First-principles data

Crystal; Space group; Case; Theory; Remark; Result
breaking of the Si–O bond by an aqueous H2PO4⁻ ion in a Si(NH2)(OH)2-OSiH3 cluster representing silicon oxynitride; -; 3 additional explicit water molecules, 1 M etchant, associative pathway, not the lowest path found; LC-ωPBE-D3(BJ)/SMD//B3LYP-D4; this method missed its lab check; free energy of activation ΔG_act (25 °C, max. rise from reactants or any prior minimum) 78.2 kJ/mol
bare Ag(111); -; ordered monolayer of the alcohol C8H18O (R-OH → RO* + ½ H2, R = octyl), 5.56 molecules per nm², 2 per cell; optB88-vdW on rev-vdW-DF2 geometries; "not checked against measurements; noisy by about 0.05 eV"; work function of the bare surface 4.79 eV
hexagonal La2O3; P-3m1; Sn on La's site, net spin 1 μB at charge 0 and 0 μB at charge -1; DD-r2SCAN + one-dimensional multiphonon theory with HSE06 coupling; "one charge is never the lowest (negative U); other routes probably dominate; such values missed their lab check badly, and real capture can be far faster"; electron capture cross section by direct multiphonon emission at room temperature for the defect in charge state 0 1.2e-23 cm²
orthorhombic germanium monoselenide; -; Ba-on-Ge substitution, using elemental reference phases for the atomic chemical potentials; rev-vdW-DF2 with HSE06 band edges; not checked against measurements; "formation energy with the Fermi level at midgap -3.26 eV; thermodynamically stable charge state at E_F = E_VBM + E_g/2 0.00 e"